| compound | space group | system | method | remark | result |
|---|---|---|---|---|---|
| cobalt disilicide (CoSi2) | Fm-3m | interstitial vanadium | optB86b-vdW on r²SCAN geometries | not checked against measurements | solution energy (against bulk V) -0.79 eV |
| divanadium nitride (V2N) | P-31m | O bound to the V vacancy, relative to the vacancy-free host, O adjacent to 5 V and 2 N, H2O as O source and H2 as by-product, pure V as reservoir for the removed V | r²SCAN+rVV10 on rescaled r²SCAN geometries | not checked against measurements | solution energy (without zero-point energy) 1.78 eV; solution energy (with zero-point energy from r2SCAN) 1.57 eV |
| interstitial Ge in organosilicate glass (SiCOH) with a methyl-to-Si ratio of 1 | - | in charge state +2, E_F = (E_VBM + E_CBM)/2, averaged over the most favourable site per cell | DD-PBE0 on r²SCAN geometries | not checked against measurements; the glass is a bond-switching model | solution energy (against a free Ge atom) 0.42 eV |
| an extra Ta atom in hydrogenated amorphous silicon nitride (SiN:H) with 20% H | - | charge +2, Fermi level at mid-gap, mean over cells' lowest sites | HSE06 on r²SCAN geometries | not checked against measurements; the glass is a bond-switching model; the glass settled further in some cells | solution energy (against a free Ta atom) -4.56 eV |
| ZrB2 | P6/mmm | Ti on Zr's site | RPBE on r²SCAN geometries | not checked against measurements; may not be converged with the cell's size | solution energy (against bulk Ti and bulk Zr) 0.28 eV |
| ruthenium monoaluminide (RuAl) | Pm-3m | gallium substitutional on aluminum, Δμ_i ≤ 0 and vacancy E_f ≥ 0 as the only bounds on the rich limits, no limits from other compounds | PBEsol on r²SCAN geometries | not checked against measurements | solution energy (Ru-rich, Ga from bulk Ga) -0.65 eV; solution energy (Al-rich, Ga from bulk Ga) 0.60 eV |
| copper dialuminide (CuAl2) | I4/mcm | niobium substitutional on copper | PBEsol on r²SCAN geometries | not checked against measurements | solution energy (against bulk Nb and bulk Cu) 1.85 eV |
| an extra Pt atom in amorphous Si2N2O | - | charge -1, Fermi level at mid-gap, mean over cells' lowest sites | r2SCAN | not checked against measurements; a learned potential made the glass | solution energy (against bulk Pt) 2.17 eV; solution energy (against a free Pt atom) -3.50 eV |